At the HSE06@PBE level, ordered Na0.5Li0.5Ta0.5Nb0.5O3 (R3) shows a calculated band gap E_g of 5.05 eV.